First-principles data

4H-SiC, vacancy-oxygen pair (V_Si–O_i), hexagonal Si site, spin moment 1 μB in charge state +1 and 0 μB in charge state 0 / DD-r²SCAN (remark: the same atoms are lower as another defect; the spin is unsure; may be a broken-symmetry spin state) / transition level above valence band (+1/0) 0.69 eV / transition level below conduction band (+1/0) 2.81 eV
monoclinic HfO2, interstitial manganese (Mn_i) / DD-RSH-CAM (remark: a lower state may be missing; less sure for a partly filled d or f shell; a charge may not be stable; the carriers may be the host's own; this method missed its lab check) / transition level above valence band (+4/+3) 0.16 eV
α-quartz SiO2, tin-vacancy pair (Sn_Si–V_Si), spin magnetic moments of 1 and 0 μB in charge states -1 and -2, respectively, metastable in charge state -2 / HSE (remark: the same atoms are lower as another defect; it has rearranged away from the named sites) / transition level above valence band (-1/-2) 3.76 eV / transition level below conduction band (-1/-2) 4.07 eV
cubic Y2O3 (Ia-3), Co on Y's site, on the Y site with 6 O neighbours at a mean 2.28 Å, net spin 6 μB at charge +2 and 5 μB at charge +1, in a metastable form at charge +1 / HSE (remark: the same atoms are lower as another defect; the spin is unsure) / transition level above valence band (+2/+1) 0.65 eV / transition level below conduction band (+2/+1) 5.01 eV
1T-HfS2 (P-3m1, #164), interstitial platinum (Pt_i) / G0W0@r²SCAN + r²SCAN+rVV10 relaxation energies (remark: a lower state may be missing; not converged with the cell's size; spin-orbit coupling matters here, and is left out; less sure for a partly filled d or f shell; not checked against measurements) / transition level above valence band (+3/+2) 0.53 eV
corundum (Al2O3), carbon-hydrogen pair (C_O–H_i), overall spin moment 0 μB when the defect charge is +1, 1 μB when it is 0 / HSE / transition level above valence band (+1/0) 2.57 eV / transition level below conduction band (+1/0) 5.55 eV
ordered Mg0.5Zn0.5Se (P-4m2, #115), interstitial tungsten (W_i), alloy with ordered site occupancies / HSE (remark: a lower state may be missing; spin-orbit coupling matters here, and is left out; less sure for a partly filled d or f shell; the host's gap may be too narrow; this method missed its lab check) / transition level above valence band (+3/+2) 1.02 eV / transition level below conduction band (+3/+2) 1.92 eV / transition level above valence band (+2/+1) 1.84 eV / transition level below conduction band (+2/+1) 1.10 eV / transition level above valence band (+1/0) 2.67 eV / transition level below conduction band (+1/0) 0.27 eV
hexagonal La2O3 (P-3m1), N on O's site next to Si on La's site, in its lowest form at each charge / r²SCAN (remark: not checked against measurements) / transition level above valence band (+2/0) 1.30 eV / pressure coefficient of the transition level's height above the valence band (+2/0) 0 meV/GPa / pressure coefficient of the transition level's depth below the conduction band (+2/0) 2 meV/GPa
zinc-blende GaP (F-43m), Rh on Ga's site / r²SCAN with HSE06 band edges (remark: less sure for a partly filled d or f shell) / transition level above valence band (+1/0) 0.53 eV / transition level below conduction band (+1/0) 1.73 eV / transition level above valence band (0/-1) 1.28 eV / transition level below conduction band (0/-1) 0.98 eV / transition level above valence band (-1/-2) 1.66 eV / transition level below conduction band (-1/-2) 0.60 eV
Al7BN8 (Cm, #8), phosphorus-on-nitrogen substitution (P_N), chemically ordered alloy, host site 2a with 1 B/3 Al coordination, d_avg = 1.83 Å / DD-RSH-CAM (remark: an unsure finite-size correction) / transition level above valence band (+6/+4) 1.47 eV / transition level below conduction band (+6/+4) 4.43 eV
one Al adatom on the S-terminated face of free-standing Janus WSSe monolayer (2H phase) / r²SCAN+rVV10 + SOC (remark: a shallow level, mostly set by the cell's size; depends on the cell's size; such values missed their lab check) / transition level above valence band (+1/0) 1.15 eV / transition level below conduction band (+1/0) 0.43 eV / transition level relative to the vacuum level (+1/0) -4.27 eV
3R-MoS2, palladium-on-molybdenum substitution (Pd_Mo) / DD-RSH-CAM (remark: less sure for a partly filled d or f shell; a lower state may be missing) / transition level above valence band (0/-1) 0.53 eV / transition level below conduction band (0/-1) 0.79 eV
diamond cubic Si (Fd-3m), Se on Si's site next to interstitial Ni, net spin 1 μB at charge +1 and 0 μB at charge 0 / HISS (remark: this method missed its lab check) / transition level above valence band (+1/0) 1.08 eV / transition level below conduction band (+1/0) 0.34 eV
ZnTe, tellurium vacancy (V_Te), overall spin moment 1 μB when the defect charge is +1, 0 μB when it is 0 / HISS (remark: one charge is never the lowest (negative U); this method missed its lab check) / transition level above valence band (+1/0) 0.86 eV / transition level below conduction band (+1/0) 1.77 eV
GaN, beryllium-calcium pair (Be_Ga–Ca_Ga), overall spin moment 0 μB when the defect charge is 0, 1 μB when it is -1 / DD-r²SCAN / transition level above valence band (0/-1) 0.80 eV / transition level below conduction band (0/-1) 2.89 eV
wurtzite AlN (P63mc), vacancy of Al next to a vacancy of N, net spin 1 μB at charge -1 and 0 μB at charge -2 / HSE / transition level above valence band (-1/-2) 2.54 eV / transition level below conduction band (-1/-2) 3.06 eV
anatase TiO2 (I41/amd), Cr on Ti's site, net spin 1 μB at charge +3 and 2 μB at charge +2 / HISS (remark: the same atoms are lower as another defect; the spin is unsure; the host itself traps this carrier about as well; this method missed its lab check) / transition level above valence band (+3/+2) 0.59 eV / transition level below conduction band (+3/+2) 3.88 eV
rutile MgF2, gold-on-magnesium substitution (Au_Mg) / HSE (remark: spin-orbit coupling matters here, and is left out; less sure for a partly filled d or f shell; the host's gap may be too narrow) / transition level above valence band (+1/0) 2.99 eV / transition level below conduction band (+1/0) 6.48 eV / transition level above valence band (0/-1) 5.37 eV / transition level below conduction band (0/-1) 4.10 eV / transition level above valence band (-1/-3) 8.33 eV / transition level below conduction band (-1/-3) 1.14 eV
O at an interstitial site in amorphous In-Ga oxide (In:Ga = 2:1 at. ratio), at a site where it rests at charge 0 as a peroxide ion, with O bonded to Ga at 2.14 Å, In at 2.24 Å, In at 2.44 Å, and O bonded to Ga at 2.05 Å, In at 2.23 Å, In at 2.40 Å, In at 2.63 Å / r²SCAN (remark: a learned potential made the glass; not checked against measurements, and a related check on crystals missed; one site in one model) / transition level above valence band (0/-2) 0.43 eV
ordered Mg0.125Zn0.875Se (F-43m, #216), interstitial chlorine (Cl_i), alloy with ordered site occupancies / r²SCAN with HSE06 band edges (remark: a lower state may be missing; the host's gap may be too narrow) / transition level above valence band (+1/-1) 1.35 eV / transition level below conduction band (+1/-1) 1.15 eV
F adatom on a freestanding 2H-WTe2 monolayer / HSE (remark: one charge is never the lowest in HSE06 (negative U); such values missed their lab check) / transition level above valence band (+1/0) 0.51 eV / transition level below conduction band (+1/0) 1.02 eV / transition level relative to the vacuum level (+1/0) -4.49 eV / transition level above valence band (0/-1) 0.47 eV / transition level below conduction band (0/-1) 1.06 eV / transition level relative to the vacuum level (0/-1) -4.53 eV
GaAl7N8 (Cm), Pd on Al's site, an ordered alloy, on the 2a site with 4 N neighbours at a mean 1.90 Å / HSE (remark: less sure for a partly filled d or f shell; a charge may not be stable; the host's gap may be too narrow) / transition level above valence band (+2/+1) 0.10 eV / transition level below conduction band (+2/+1) 5.12 eV
substitutional Ni on the S site in freestanding 1T-SnS2 monolayer / r²SCAN+rVV10 (remark: the same atoms are lower as another defect; such values missed their lab check) / transition level above valence band (+2/+1) -0.33 eV / transition level below conduction band (+2/+1) 2.29 eV / transition level relative to the vacuum level (+2/+1) -7.45 eV / transition level above valence band (+1/0) 0.89 eV / transition level below conduction band (+1/0) 1.07 eV / transition level relative to the vacuum level (+1/0) -6.23 eV
luzonite Ga0.75Al0.25As (P-43m, #215), fluorine-on-arsenic substitution (F_As), alloy with ordered site occupancies / HSE / transition level above valence band (+2/0) 0.73 eV / transition level below conduction band (+2/0) 0.94 eV
zinc-blende ZnS, gold-on-zinc substitution (Au_Zn), minimum-energy configuration at every charge state / DD-r²SCAN (remark: the spin is unsure; not checked against measurements) / transition level above valence band (+1/0) 0.44 eV / pressure coefficient of the transition level's height above the valence band (+1/0) -12 meV/GPa / pressure coefficient of the transition level's depth below the conduction band (+1/0) 74 meV/GPa
zinc-blende GaSb (F-43m), O on Sb's site, net spin 1 μB at charge 0 and 0 μB at charge -1, in a metastable form at charge -1 / HISS (remark: one charge is never the lowest (negative U); this method missed its lab check) / transition level above valence band (0/-1) 0.72 eV / transition level below conduction band (0/-1) 0.36 eV
2H-MoTe2 (P63/mmc), interstitial H / HSE / transition level above valence band (+1/0) 0.75 eV / transition level below conduction band (+1/0) 0.46 eV
rhombohedral BaTiO3 (R3m), Ru on Ba's site / r²SCAN with HSE06 band edges (remark: not converged with the cell's size; less sure for a partly filled d or f shell; the carriers may be the host's own; a charge may not be stable; the host's gap is unsure) / transition level above valence band (-1/-2) 3.61 eV / transition level below conduction band (-1/-2) 0.35 eV
wurtzite BeO, iron-on-beryllium substitution (Fe_Be) / HSE (remark: less sure for a partly filled d or f shell; a charge may not be stable; the host's gap may be too narrow; this method missed its lab check) / transition level above valence band (-2/-3) 9.36 eV / transition level below conduction band (-2/-3) 0.21 eV
zinc-blende Si0.5Ge0.5 (F-43m, #216), technetium-on-silicon substitution (Tc_Si), ordered alloy, ground-state structure in each charge state / HSE (remark: not checked against measurements) / transition level above valence band (+1/0) 0.04 eV / pressure coefficient of the transition level's height above the valence band (+1/0) -13 meV/GPa / pressure coefficient of the transition level's depth below the conduction band (+1/0) -5 meV/GPa
ordered Ga0.5Al0.5Sb (P-4m2, #115), ruthenium-on-gallium substitution (Ru_Ga), alloy with ordered site occupancies / DD-RSH-CAM (remark: spin-orbit coupling matters here, and is left out; less sure for a partly filled d or f shell) / transition level above valence band (+1/0) 0.37 eV / transition level below conduction band (+1/0) 0.79 eV / transition level above valence band (0/-1) 0.64 eV / transition level below conduction band (0/-1) 0.52 eV
ordered Hf0.5Zr0.5O2 (P-1, #2), interstitial aluminum (Al_i), alloy with ordered site occupancies / G0W0@r²SCAN + r²SCAN relaxation energies (remark: a lower state may be missing; a charge may not be stable; the host's gap may be too narrow; a doubtful quasiparticle; not converged with the cell's size; not checked against measurements) / transition level above valence band (+1/0) 5.23 eV